Calculated properties

monoclinic GaInN4Sc2 [P2/m, monoclinic], Sn incorporated on the Ga sublattice, 1 in 4
functional: DFT-PBE
lattice constant a: 5.504 Å
lattice constant b: 3.233 Å
lattice constant c: 5.585 Å
mean distance from the doped site to its 6 nearest neighbours: 2.266 Å
change in volume per atom: 1.763 %

Li6SiWS8 [P-42m]
functional: DFT-PBE
lattice constant a: 6.055 Å
lattice constant c: 11.93 Å

orthorhombic AsGa3Sb2 [Cmc21, orthorhombic], Si incorporated on the Ga sublattice (site 2 of 3), 8.33% Si
functional: DFT-PBEsol
lattice constant a: 4.268 Å
lattice constant b: 21.64 Å
lattice constant c: 6.882 Å
mean distance from the doped site to its 4 nearest neighbours: 2.561 Å
change in volume per atom: 0.119 %

trigonal AlGaN2 [P3m1, trigonal], O incorporated on the N sublattice (next to 4 Al), 25% O
functional: DFT-PBEsol
lattice constant a: 3.163 Å
lattice constant c: 10.42 Å
mean distance from the doped site to its 4 nearest neighbours: 1.981 Å
change in volume per atom: 3.409 %

α-pentatantalum trisilicide [I4/mcm, tetragonal], Sb incorporated on the Si sublattice (9-fold site), 8.33% Sb
functional: DFT-PBEsol
lattice constant a: 6.551 Å
lattice constant c: 11.88 Å
mean distance from the doped site to its 9 nearest neighbours: 2.698 Å
change in volume per atom: 1.912 %

cubic strontium hafnate, Ti incorporated on the Hf sublattice, 1 in 8
functional: DFT-r2SCAN
lattice constant a: 4.083 Å
mean distance from the doped site to its 6 nearest neighbours: 1.987 Å
change in volume per atom: -1.628 %

trigonal lanthanum yttrium oxide [P3m1, trigonal]
functional: DFT-PBE
lattice constant a: 3.812 Å
lattice constant c: 6.047 Å
density: 6.018 g/cm³
mean distance to the nearest neighbour: 2.333 Å
mean distance from La to its 7 nearest neighbours: 2.499 Å

orthorhombic PdSi2Ti [Pmn21, orthorhombic], Al incorporated on the Si sublattice (next to 4 Pd, 4 Si and 3 Ti), 1 in 16
functional: DFT-PBEsol
lattice constant a: 3.917 Å
lattice constant b: 5.725 Å
lattice constant c: 5.052 Å
mean distance from the doped site to its 11 nearest neighbours: 2.698 Å
change in volume per atom: 0.365 %

2H-tantalum disulfide
functional: PBE+D3(BJ)
lattice constant a: 3.301 Å
lattice constant c: 11.71 Å
density: 7.369 g/cm³
mean distance to the nearest neighbour: 2.468 Å
mean spacing of the layers: 5.854 Å
measured: a = 3.34 Å (2H), density 6.86 g/cm³ (hexagonal)

InGa2AlAs4 [R3m], Ru substituting for Ga (site 1 of 4), 1 in 12
functional: DFT-r2SCAN
lattice constant a: 4.088 Å
lattice constant c: 80.04 Å
mean distance from the doped site to its 4 nearest neighbours: 2.392 Å
change in volume per atom: -0.189 %

cubic potassium hexachloropalladate(IV) [Fm-3m, cubic]
functional: DFT-PBE
lattice constant a: 9.913 Å
density: 2.709 g/cm³
mean distance to the nearest neighbour: 2.603 Å
shortest distance between two atoms: 2.344 Å
measured: a = 9.76 Å (cubic)

monoclinic Ge3Sn2 [Cm, monoclinic], Al incorporated on the Ge sublattice (site 6 of 6), 1 in 18
functional: DFT-PBEsol
lattice constant a: 14.15 Å
lattice constant b: 4.250 Å
lattice constant c: 10.46 Å
mean distance from the doped site to its 4 nearest neighbours: 2.558 Å
change in volume per atom: 0.095 %

BiSbSeTe2 [R3m], S substituting for Se, 1 in 7
functional: PBE+D3(BJ)
lattice constant a: 4.241 Å
lattice constant c: 29.60 Å
mean distance from the doped site to its 6 nearest neighbours: 2.981 Å
change in volume per atom: -0.407 %

tetragonal Al2NiRu [P4/mmm, tetragonal]
functional: DFT-PBEsol
lattice constant a: 2.973 Å
lattice constant c: 5.671 Å
density: 7.080 g/cm³
mean distance to the nearest neighbour: 2.535 Å
shortest distance between two atoms: 2.534 Å

orthorhombic AlGaTi2 [Pmmm, orthorhombic]
functional: DFT-PBE
lattice constant a: 2.823 Å
lattice constant b: 4.032 Å
lattice constant c: 5.614 Å
density: 5.001 g/cm³
mean distance to the nearest neighbour: 2.803 Å
shortest distance between two atoms: 2.798 Å

InAl3O6 [R3], Ge substituting for In, 1 in 4
functional: DFT-PBEsol
lattice constant a: 4.952 Å
lattice constant c: 13.30 Å
mean distance from the doped site to its 6 nearest neighbours: 2.125 Å
change in volume per atom: -0.622 %